r²SCAN predicts that the 9 non-hydroxyl O atoms (those within 4 Å of the defect) at interstitial H (charge +1; as a hydroxyl; nearest metals Ga at 2.4 Å, In at 2.6 Å, Zn at 3.2 Å, Zn at 3.4 Å and Ga at 3.8 Å) in reduced-density amorphous InGaZnO₄ (ρ = 5.24 g cm⁻³) (remark: not checked against measurements; a learned potential made the glass; the structure isn't a minimum in HSE06; without the cell's charged background, about 0.2 eV higher per unit of positive charge) has an initial-state ⟨EB(defect) − EB(no defect)⟩ for the O 1s level of the same atoms of 0.18 eV.